Computed values

Within r2SCAN+rVV10, B-substituted wurtzite AlN (4.17% cation-site substitution) ((0001) film at 0% biaxial strain, one quasi-random Al46B2N48 cell) is found to have a V per cation of 20.32 Å^3, a c/a of 1.603, a ū (cell-averaged internal parameter) of 0.3814 and a σ_in-plane, mean (+ tensile, − compressive) of -0.1 GPa.
tetragonal P42/nmc ZrO2 with Ga substituting 12.5% of the cation sites and charge-compensating vacancies on 3.12% of the O sites (clamped to the polar phase's (001) plane at 0% biaxial strain, in its own lowest orientation, one quasi-random Zr28Ga4O62 cell) was studied in r2SCAN+rVV10 (remark: the tetragonal cell is distorted, and is tetragonal only on average), where its V per cation equals 33.67 Å^3 and its σ_in-plane, mean (+ tensile, − compressive) equals 2.9 GPa.
Within r2SCAN+rVV10, the polar Pca2₁ phase of HfO2 with 6.25 cat.% Al and compensating vacancies on 1.56% of O sites ((001) film at -2% biaxial strain, one quasi-random Hf30Al2O63 cell, uniform polarization reversal with oxygen crossing the cation planes, through Pbcm) is found to have a volume per cation at the transition state of 31.65 Å^3 and a calculated band gap E_g (at the transition state) of 4.0 eV.
Within r2SCAN+rVV10, wurtzite Al0.67Sc0.33N with Ga on 16.7% of the cation sites ((0001) film at +2% biaxial strain, one quasi-random Al24Sc16Ga8N48 cell, uniform polarization reversal through the layered hexagonal structure) is found to have a volume per cation at the transition state of 21.54 Å^3, a lattice parameter ratio c/a of the transition-state structure of 1.341 and a calculated band gap E_g (at the transition state) of 1.9 eV.
Within r2SCAN+rVV10, La-substituted wurtzite Al0.75Sc0.25N (16.7% cation-site substitution) ((0001) film at -3% biaxial strain, one quasi-random Al28Sc12La8N48 cell) is found to have a V per cation of 24.72 Å^3, a c/a of 1.644, a ū (cell-averaged internal parameter) of 0.3798 and a σ_in-plane, mean (+ tensile, − compressive) of -7.4 GPa.
layered hexagonal (held flat) Al0.75Sc0.25N with Ga on 8.33% of the cation sites (clamped to the wurtzite phase's (0001) plane at +1% biaxial strain, one quasi-random Al32Sc12Ga4N48 cell) was studied in r2SCAN+rVV10, where its V per cation equals 20.47 Å^3, its c/a equals 1.370 and its σ_in-plane, mean (+ tensile, − compressive) equals -21.3 GPa.
wurtzite AlN with Ga on 12.5% of the cation sites and Y on 12.5% of the cation sites (stress-free, one quasi-random Al36Ga6Y6N48 cell) was studied in r2SCAN+rVV10, where its V per cation equals 22.57 Å^3, its c/a equals 1.590 and its ū (cell-averaged internal parameter) equals 0.3836.
Within r2SCAN+rVV10, Al0.67Sc0.33N with dual cation substitution by Mg (2.08%) and Ti (2.08%) in the layered-hexagonal (h-BN-type) phase, layers held planar (stress-free, one quasi-random Al30Sc16TiMgN48 cell) is found to have a V per cation of 21.94 Å^3 and a c/a of 1.246.